With r²SCAN+rVV10 shifted to the HSE06 gap, we obtain for FrGdS2 (space group R-3m) a long-wavelength index of refraction of 2.22, an optical dielectric constant of 4.94, an index of refraction at 589 nm of 2.33, a long-wavelength refractive-index anisotropy of 0.055, a birefringence Δn at 589 nm of 0.067 and a Vd of 14.